Calculated properties

Formula; Case; Method; Remark; Result
Si(110) with a single hydrogen atom chemisorbed on each first-layer silicon atom; etch step (*Si)(*SiH)2SiF + HF(g) → (*Si)(*SiH)SiF2 + *SiH2 (HF breaking the Si-Si chain bond), periodic slab with a lateral area of 1.25 nm²; rev-vdW-DF2//r2SCAN+rVV10; r2SCAN+rVV10 missed its lab check on barriers; "activation barrier (from the adsorbed state) 1.75 eV; transition-state energy (relative to the separated reactants) 1.48 eV; reverse barrier 1.75 eV"
α-cristobalite SiO2(101) with 4.9 Si-H per nm²; etch step (*O)3SiH + HCl(g) → (*O)3SiCl + H2(g) (HCl replacing H), periodic slab with a lateral area of 1.63 nm²; HSE06-D3(BJ)//r2SCAN+rVV10; r2SCAN+rVV10 missed its lab check on barriers; "activation barrier (from the adsorbed state) 1.78 eV; transition-state energy (relative to the separated reactants) 1.51 eV; reverse barrier (from the adsorbed products) 2.49 eV; overall barrier (largest rise from any state to a later one, desorption included) 1.78 eV"